How well do first-principles methods describe C36 NbCo2 (P63/mmc)?

### Lattice constant a
| source | value | notes |
|---|---|---|
| PBEsol | 4.701 Å | calculated |
| r2SCAN | 4.718 Å | calculated |
| measured | 4.74 Å | C36 |

### Lattice constant c
| source | value | notes |
|---|---|---|
| r2SCAN | 15.4 Å | calculated |
| PBEsol | 15.34 Å | calculated |
| measured | 15.46 Å | C36 |